mTASK predicts that the YAuBi2 (101) surface [No. 129] (8.3 Å slab) has a work function of 3.71 eV.

N12 gives a Fe-for-Ni substitution in Ni2Mn3O8 [No. 12] (1 out of 8) (remark: doubtful: the moment doesn't fit the electron count, so bands are partly filled on this k-mesh) a net spin magnetisation per cell of 17.77 Bohr magnetons and a maximum local spin moment of 3.387 Bohr magnetons.

r2SCAN+rVV10 gives an In-for-Fe substitution in cubic perovskite BaFeO3 (1 out of 8) a DOS within ~0.4 eV of E_F of 0.127 states/eV per atom, a spin polarisation of the electronic states near the Fermi level of 39.87 %, a net spin magnetisation per cell of 26.91 Bohr magnetons and a maximum local spin moment of 3.392 Bohr magnetons.

PBEsol predicts that a Zn-for-Ag substitution in AgAuS2 [No. 2] (1 out of 9) has a substitution energy of -0.56 eV.

HSE06 predicts that Ac2La4O8IBr [No. 139] has an alloy formation enthalpy from the P4/mmm parent compounds AcLa2O4I and AcLa2O4Br of 0.632 meV per atom.

PBEsol predicts that a thin film exposing the (010) face of Ir2Pt (thickness: approx. 12 Å) has a DOS within ~0.2 eV of E_F of 1.094 states/eV per atom.

r²SCAN gives CmAs [No. 225] a magnetic moment of 3.50 μ_B/atom.

r2SCAN+SOC predicts that Ta5Pd [No. 2] has a DOS within ~0.4 eV of E_F of 0.739 states/eV per atom.